First-principles data

Within r2SCAN meta-GGA, zincblende zinc(II) sulfide is found to have an energy relative to the P63mc structure of -0.52 meV/atom.
Within GFN1-xTB (tight binding), carborundum (space group P63/mmc, #194) is found to have an energy relative to the P63mc structure of 846.8 meV/atom.